| Crystal | Space group | System | Theory | Remark | Result |
|---|---|---|---|---|---|
| CNH2_ads → CNH_ads + H_ads on silicon-terminated Mo5Si3(110) | - | - | optB88-vdW//rev-vdW-DF2 | the same calculation in rev-vdW-DF2 missed its lab check | activation energy (Ea) relative to the adsorbed reactant state 1.55 eV |
| hydroxylated ZnO (wurtzite) (0001), 5.6 bridging OH/nm^2 | - | reaction O-InMe(dmp)* + H2O → O-In(OH)(dmp)* + CH4 (co-reactant's ligand exchange; following O-H* + InMe2(dmp) → O-InMe(dmp)* + CH4; the grafted In is bonded to one O and one OH of the surface; dmp = 3-dimethylaminopropyl), 1.08 nm² cell | r²SCAN+rVV10 | other bonds change too; the polar slab has an unscreened field; the reference surface relaxed to a lower form | length of the newly formed In-O bond in the product 2.10 Å; length of the newly formed H-O bond in the product 0.97 Å |
| Au(C2H8N2)(OH)(H2O)²⁺ (aq) | - | square planar, singlet, ligand bound by 2 amine N; ligand, in any protonation state: ethylenediamine | B3LYP-D4/C-PCM with no outer waters | - | maximum harmonic vibrational wavenumber 3756 cm⁻¹ |
| tetragonal titanium tantalum nitride TiTaN2 | I41/amd, No. 141 | Nb interstitial defect (Nb_i), an ordered alloy | r2SCAN meta-GGA | not checked against measurements; it pushes an atom of Ti off its site | dissolution energy of Nb, referenced to bulk Nb 7.95 eV |
| a bilayer of MoSiGeN4 (N-Si-N-Mo-N-Ge-N from the bottom) in AbBcBbA CbBaBbC stacking | - | sites lettered from the bottom, anions in capitals | optB86b-vdW | not checked against measurements | energy of the valence band top measured from the vacuum level above -5.906 eV; EC − E_vac,top -5.045 eV |
| β-Ga2O3 | - | Fe-Mg pair (Fe_Ga–Mg_Ga), charge +1, spin 3/2, on the Ga site with 6 O at a mean 2.00 Å and the Ga site with 6 O at a mean 2.00 Å, about C1 symmetry, nucleus: Ga with 6 O at 1.92 to 2.12 Å, 3.09 Å from the atom with the most spin | PBEsol on HSE06 geometries | the ground state is unsure | ⁶⁹Ga quadrupolar coupling constant CQ 16.8 MHz; net unpaired spin inside the atomic Voronoi polyhedron 0.003 electrons |
| 4H-SiC | - | C-Ti pair (C_Si–Ti_Si), 4H polytype, charge -1, C1 symmetry, atom: the defect's C, with 4 C as neighbours | r2SCAN meta-GGA | - | largest wavenumber from the one-atom partial Hessian (rest of the lattice frozen) 740 cm⁻¹; Einstein wavenumber along the intermediate principal axis (all other atoms fixed) 680 cm⁻¹; lowest principal Einstein frequency of the atom with the rest of the lattice held fixed 669 cm⁻¹ |
| amorphous oxide of In and Zn in the atomic ratio 5:1 | - | Zn atom (bonded to 4 O; 2.37 Å from the defect) at interstitial H (charge -1; as a hydroxyl; nearest metals Zn at 2.4 Å, In at 2.6 Å, In at 2.9 Å, In at 3.0 Å and In at 3.0 Å) | r2SCAN meta-GGA | not checked against measurements; a learned potential made the glass; the structure isn't a minimum in HSE06; it may ionize in a larger cell; metals trap two of the electrons, and in HSE06 such forms are almost never as stable as charge +1; includes a lasting rearrangement of the glass; without the cell's charged background, about 0.2 eV higher per unit of positive charge; with the core hole its sign may differ | initial-state chemical shift of the Zn 1s binding energy from its mean in the defect-free film -0.49 eV; initial-state Zn 1s core-level shift (CLS) from the same atom's binding energy in the pristine structure -0.16 eV |
| α-cristobalite SiO2(101) with 4.9 single silanols per nm² | - | band of the symmetric Hf-C stretch of CH bonded to two C and Hf (mixed with the skeletal bend at Hf bonded to five C and three O; one mode per cell) at the reacting site before the step O-Hf(C5H5)(OH)2* + H2O → O-Hf(OH)3* + CpH (earlier: HfCp(NMe2)3 binds at O-H and loses NMe2 as HNMe2, then H2O replaces the grafted group's NMe2 with OH, releasing HNMe2 (twice)), 1.6 nm² cell | DFT (PBEsol) | such values missed their lab check in r2SCAN+rVV10; less sure, as it couples to atoms that were held | harmonic normal-mode frequency 296 cm⁻¹ |
| gaseous Mo(CO)(PH3) | - | name: carbonyl(phosphine)molybdenum | binary-encounter-Bethe (BEB) theory on G0W0 levels//ωB97X-D3(BJ) | not checked against measurements; a ground state's spin is unsure | total ionization cross section at an incident electron energy of 50 eV 16.9 Å²; total ionization cross section at an incident electron energy of 70 eV 17.1 Å²; total ionization cross section at an incident electron energy of 100 eV 16.3 Å²; total ionization cross section at an incident electron energy of 200 eV 12.6 Å²; total ionization cross section at an incident electron energy of 500 eV 7.24 Å²; total ionization cross section at an incident electron energy of 1000 eV 4.36 Å² |
| Zr substituting for Mo next to O substituting for S in free-standing single-layer 2H-MoS2 | - | - | r²SCAN+rVV10 | such values missed their lab check | (-/2-) defect level above the top of the valence band 1.79 eV; (-/2-) defect level below the bottom of the conduction band -0.02 eV; (-1/-2) charge transition level relative to the vacuum level -4.38 eV |
| theta-Al2O3 | - | N-N pair (N_O–N_O), charge +1, spin 1/2, on the O site with 3 Al at a mean 1.79 Å and the O site with 3 Al at a mean 1.79 Å, about C2h symmetry | HSE06 hybrid DFT | this charge is never the stable one | net unpaired spin on all aluminum atoms combined 0.12 electrons; net unpaired spin on all nitrogen atoms combined 0.79 electrons; net unpaired spin on all oxygen atoms combined 0.09 electrons |
| CoH(PF3)4* → CoH(PF3)3* + PF3* on Co-precovered, Si-terminated CoSi2(111) (6.1 Co/nm²) | - | 1.49 nm² cell | RPBE//rev-vdW-DF2 | an adsorbed state may be short-lived; the program warned about an electronic state; no saddle, as the path falls straight to the products; further bonds break past the saddle; the reactant is unbound in this method, so this means little | maximum energy along the proposed reaction path, relative to the adsorbed reactant 0.84 eV |
| wurtzite GaN | P63mc | Li on Ga's site next to Mg on Ga's site, charge -1, C1 but nearly Cs symmetry, atom: the defect's Li, with 4 N as neighbours | r2SCAN meta-GGA | a nearby empty level may soften the modes too much | largest eigenvalue of the on-site force-constant matrix (all other atoms held fixed) 6.02 eV/Å²; on-site IFC (intermediate axis, other atoms fixed) 3.89 eV/Å²; smallest eigenvalue of the on-site force-constant matrix with all other atoms held fixed 2.82 eV/Å² |
| amorphous oxide of Ga and Zn in the atomic ratio 5:1 | - | Zn atom (bonded to 4 O; 3.71 Å from the defect) at an O vacancy holding one H (charge -1; as H on metal; the missing O was bonded to 3 Ga; nearest metals Ga at 1.9 Å, Ga at 2.0 Å, Ga at 2.5 Å, Ga at 2.9 Å and Zn at 3.0 Å) | HSE06 on r²SCAN geometries | such values missed their lab check; a learned potential made the glass; metals trap two of the electrons; includes a lasting rearrangement of the glass | nuclear quadrupole coupling constant C_Q of ⁶⁷Zn 27.5 MHz |
| NO-for-Se substitution in a free-standing octahedral (1T) PtSe2 monolayer | - | - | HSE06 hybrid DFT | depends on the cell's size; a hybrid suits the metal reservoir poorly; a lower bound, as the guest's own compounds aren't counted; not checked against measurements | E_f (q = 0), Pt-rich, μ_N from N2 gas and μ_O from O2 gas 1.18 eV; E_f (q = 0), Se-rich, μ_N from N2 gas and μ_O from O2 gas 1.96 eV |
| interstitial O near the interface of amorphous HfO2 on amorphous SiO2 | - | 4.0 Å into the amorphous SiO2 from interface 1, bonded to 2 O at charge +2, bonded to 3 Hf at charge -2 | TASK | one site in one model; shallow levels aren't counted; the defect moves or rebonds away from this site; its depth differs with its charge | equilibrium trap charge state with EF at Ev of a-HfO2 1 e; charge state of lowest formation energy at the conduction band minimum of amorphous HfO2 -2 e |
| β-PbF2(111) surface | - | reaction Pb* + 2 F* + 2 PMe3(g) → Pb vacancy + PbF2(PMe3)2(g) at a top Pb atom (originally bonded to 7 F), 1.35 nm² cell | ωB97M-V//r²SCAN+rVV10 | not checked against measurements; the vacancy's form may be peculiar to r2SCAN+rVV10 | ΔE_rxn per atom removed (overall reaction) 1.44 eV |
| P diffusion along the Σ13 (31-40)[0001] symmetric tilt grain boundary in hcp Ru | - | - | RPBE | the same calculation in r2SCAN missed its lab check | energy of P in the substitutional position above its ground-state configuration there 0.00 eV; energy of the P–vacancy complex on Ru sites above the most stable P configuration there 1.02 eV; relative stability of the P interstitial/interstitialcy (energy above the lowest-energy P state there) 0.69 eV |
| Ta diffusion along the coincidence interface of Ru(0001) with Ta-terminated WC-type TaN(0001) | - | matched at 16:13 surface cells, rotated by 13.9°, TaN strained by 2.2% and 2.2% | r2SCAN meta-GGA | this method missed its lab check; an idealized interface | energy of Ta in the substitutional position above its ground-state configuration there 0.00 eV |
| a-In–Ga–Zn–O with cation ratio In:Ga:Zn = 2:3:1 | - | O atom (neighbours Ga at 1.87 Å (which has 4 O), Ga at 1.88 Å (4 O), Ga at 1.92 Å (4 O); 2.9 Å from the defect) at an O vacancy (charge 0; the missing O was bonded to 1 In and 2 Ga; nearest metals Ga at 1.6 Å, In at 1.7 Å, Ga at 2.8 Å, Ga at 3.2 Å and Ga at 3.6 Å), 1 eV broadening, energy scale calibrated to ZnO's measured peak | LAK with a full core hole on r²SCAN geometries | not checked against measurements; a learned potential made the glass; includes a lasting rearrangement of the glass | O K-edge absorption cross section at the 1st of 2 peaks 1.44 Mb; σ_peak (O K-edge, 2nd of 2 peaks) 1.02 Mb |
| reaction AlH(CH3)2* → Al(CH3)2* + H* on Al-terminated γ-TiAl(110) precovered with 17.5 F per nm² | - | 1.37 nm² cell | r²SCAN+rVV10//rev-vdW-DF2 | this method puts whole depositions too far uphill; the surface itself rearranges; an adsorbed state may be short-lived; it may split as it lands; the layer has a lower arrangement that the search missed; the search may have missed a lower arrangement of the layer; may include a further rebuilding of the surface; the slab's lower magnetic state isn't used | ΔEr (each adsorbed species calculated separately) -0.84 eV |
| thermal ALD cycle Ir(CH2CHCH2)(CO)3 / purge / N2H4 / purge for Ir on Ir(111) | - | doses: 10 Pa for 2 s then 100 Pa for 10 s, with 5 s purges | a mean-field microkinetic model on r²SCAN+rVV10//rev-vdW-DF2 (worse than guessing on published processes) | this model missed its lab check; the model has no sink for the precursor's carbon, so any that stays limits growth; no sign that the precursor is stable; near this end, growth that counts as self-limited may still rise with the dose | T_max of the ALD window (temperature scan from 50 to 400 °C) 300 °C |
| bilayer of GaSe-type GaInSe2 (Se-In-Ga-Se from the bottom) on SnSe2 in AbC CbbC stacking | - | sites lettered from the bottom, anions in capitals, strained to a common lattice | r²SCAN+rVV10 | not checked against measurements | energy relative to AbC AccA stacking 77.21 meV per unit cell; interlayer separation measured between the facing planes of atoms 3.855 Å; electrostatic potential offset between vacuum plateaus (top minus bottom) 278.7 mV |